{"formula": "a-Si3N4 surface bearing 4.3 NH2 groups and 4.3 NH groups per nm²", "case": "reaction NH2* + FC6H4NH2 → C6H5FN* + NH3, cell footprint 1.16 nm², gas pressure set to 10 Pa", "xc": "transition-state theory on r²SCAN+rVV10", "remark": "not checked against measurements; its edge-sharing tetrahedra may be unusually reactive; one patch of a glass that a learned potential made; the slab has a lower form; with estimated vibrations", "Arrhenius activation energy for product desorption into the gas phase at 250 °C [eV]": 0.50, "log10 of the pre-exponential factor for product desorption in s⁻¹ at 250 °C": 16.2, "log10 k_des (k_des in s⁻¹) for the gaseous product at 250 °C": 11.4}
{"formula": "amorphous HfO2 surface with an OH density of 6.7 nm⁻²", "case": "reaction [C4H4N]* + Hf(NMe2)4 → NMe2* + [C4H4N]Hf(NMe2)3 (Hf(NMe2)4 = tetrakis(dimethylamido)hafnium) at a full inhibitor layer of pyrrole (bound by pyrrole + OH* → C4H4N* + H2O; 3.3 per nm²), less one molecule per cell,, cell footprint 1.19 nm², gas pressure set to 10 Pa", "xc": "transition-state theory on HSE06-D3(BJ)//r²SCAN+rVV10", "remark": "not checked against measurements; from a constrained structure, not a true saddle; one patch of a glass that a learned potential made; the products lie above the transition state; with estimated vibrations", "log10 of the forward rate constant from the adsorbed state (s⁻¹) at 250 °C": -2.3}